crystal, symmetry, method, ratio of bulk modulus to shear modulus, speed of longitudinal sound waves [km/s], shear wave velocity [km/s], vm [km/s], characteristic Debye temperature Θ [K], amorphous limit of the lattice thermal conductivity [W m⁻¹ K⁻¹]
Cu2 Er1 Ga1 O7 Sr2, Ima2, r2SCAN, 1.88, 5.62, 3.14, 3.49, 445, 1.2